Calculated properties

r²SCAN predicts that InZr$_{4}$S$_{8}$ in F$\bar{4}$3m has a modulus of rigidity of 23.0 GPa, a Young's modulus (Y) of 59.8 GPa, a Poisson's coefficient ν of 0.30, a crystallographic density D$_{x}$ of 4.06 g/cc, an incompressibility K of 50.3 GPa and a universal anisotropy of 0.02.
r²SCAN predicts that Sc$_{2}$RhSi in Amm2 has an EFG V$_{zz}$ (Rh) of 9.43 ×10²¹ V/m², a Rh-site field-gradient asymmetry parameter of 0.01, an EFG V$_{zz}$ (Si) of 4.06 ×10²¹ V/m² and a Si-site field-gradient asymmetry parameter of 0.03.
r2SCAN+rVV10 predicts that CsYGeS$_{3}$ in P2$_{1}$/m has a m$_{e}$* of 0.53 m₀.
HSE gives half-Heusler LiAlGe a theoretical energy gap of 0.42 eV.
r²SCAN gives Gd3GaN in Pm-3m an average partial charge on gadolinium by Bader partitioning of 1.34 e, an average partial charge on gallium by Bader partitioning of -2.09 e and an average partial charge on nitrogen by Bader partitioning of -1.92 e.
r²SCAN predicts that Sr2AuGe2Si in Fmmm has a ΔE$_{f}$ of -0.71 eV atom⁻¹.
r²SCAN predicts that LaMnFeGe$_{2}$ in I$\bar{4}$m2 has a Mn NQCC (absolute value) of 8.71 MHz, a highest NQR transition frequency for Mn of 2.48 MHz, an EFG V$_{zz}$ (Fe) of -2.63 ×10²¹ V/m², a Fe-site field-gradient asymmetry parameter of 0.17, an EFG V$_{zz}$ (Ge) of 10.5 ×10²¹ V/m² and a Ge-site field-gradient asymmetry parameter of 0.23.
r²SCAN gives Ni5Pt6Zn in Cmmm an EFG V$_{zz}$ (Zn) of -1.74 ×10²¹ V/m², a Zn-site field-gradient asymmetry parameter of 0.30, a Zn NQCC (absolute value) of 5.12 MHz and a highest NQR transition frequency for Zn of 1.51 MHz.